Within optB88-vdW//rev-vdW-DF2, the reaction N2H4* → NH2NH* + H* on Rh(211) precovered with 1.7 (Cp) per nm² (1.78 nm² cell) (remark: the same calculation in rev-vdW-DF2 missed its lab check on clean surfaces' barriers; the search may have missed a lower arrangement of the layer) is found to have a forward activation barrier from the adsorbed reactant of 0.68 eV and a reverse barrier referenced to the products adsorbed separately of 1.17 eV.
CH3CH2OH* dissociation to CH2CH2OH* + H* on Cl/Mo(110) with 8.9 Cl atoms/nm² (1.12 nm² cell) was studied in optB88-vdW//rev-vdW-DF2 (remark: the same calculation in rev-vdW-DF2 missed its lab check on clean surfaces' barriers; the layer rearranges into a higher form than its reference, and a lower one may exist), where its forward activation barrier from the adsorbed reactant equals 1.90 eV, its reverse barrier referenced to the products adsorbed separately equals 0.78 eV and its transition-state energy relative to the gas-phase reactant equals 1.55 eV.
Within RPBE//rev-vdW-DF2, the elementary step CH3CH2OH* → CH3CHOH* + H* on the Ir(111) surface precovered by 2.5 Me-amd nm⁻² (1.61 nm² cell, Me-amd: N,N'-dimethylacetamidinate) is found to have a forward activation barrier from the adsorbed reactant of 1.25 eV and a reverse barrier referenced to the products adsorbed separately of 0.69 eV.
HCHO(ads) → CH2(ads) + O(ads) on Ru(0001) at a PhEt precoverage of 1.3 nm⁻² (1.59 nm² cell, PhEt: ethylbenzene) was studied in rev-vdW-DF2 (remark: this method missed its lab check on clean surfaces' barriers), where its forward activation barrier from the adsorbed reactant equals 0.98 eV and its reverse barrier referenced to the products adsorbed separately equals 2.04 eV.
CH(ads) → C(ads) + H(ads) over Al-terminated NiAl (100) was studied in RPBE//rev-vdW-DF2, where its forward activation barrier from the adsorbed reactant equals 1.63 eV.
NiCl_ads → Ni_ads + Cl_ads on Ni2Al3(10-11), Al-terminated was studied in RPBE//rev-vdW-DF2, where its forward activation barrier from the adsorbed reactant equals 0.35 eV.